According to r2SCAN with a full core hole, a hydroxyl's O at interstitial H (charge +1) in InGaZnO$_{4}$ quenched into the amorphous state at 3 K ps⁻¹ (remark: such values missed their lab check; a learned potential made the glass; some sites include a lasting rearrangement of the glass) has a first-moment (centroid) shift ΔE of the O K-edge absorption versus the same atom in the defect-free host, mean for 33 sites of 0.94 eV, a defect-induced shift of the O K-edge XAS centroid for the same atom (lowest of 33 sites) of 0.45 eV, a shift in the centre of gravity of the O K-edge absorption with respect to the same atom in the absence of the defect, maximum across 33 sites of 1.32 eV, an O K-edge XAS centroid shift std. dev. (1σ, 33 sites) of 0.24 eV, a site-matched ΔE$_{c}$ of the O K edge relative to the pristine host, averaged over 3 sites bonded to 2 In of 0.99 eV and a 5-site average of the K-edge NEXAFS centroid shift for O bonded to 2 In and 1 Zn, with respect to the same atom in the defect-free cell of 0.83 eV.